crystal	case	functional	frequency ν of the softest of the three localized F modes with the host held fixed [cm-1]	F local vibrational mode (LVM) frequency, middle of three, host frozen [cm-1]	F local vibrational mode (LVM) frequency, highest of three, host frozen [cm-1]
atomic F on the Si-terminated Mo3Si(110) surface	the most weakly bound atom of an adsorbed layer of 4.4 F atoms/nm² (3 per cell), with the others left on the surface, most stable site	rev-vdW-DF2	95	120	606